h-BN, C_B–Al_B center, defect charge -1, lattice constants taken from experiment / r2SCAN meta-GGA (remark: such values missed their lab check, which had only other elements) / initial-state B 1s binding-energy shift from the perfect crystal (mean over 2 atoms 3.6 Å from the defect's centre): -0.09 eV / initial-state B 1s binding-energy shift from the perfect crystal (one atom 4.2 Å from the defect's centre): -0.16 eV / initial-state B 1s binding-energy shift from the perfect crystal (one atom 4.4 Å from the defect's centre): -1.14 eV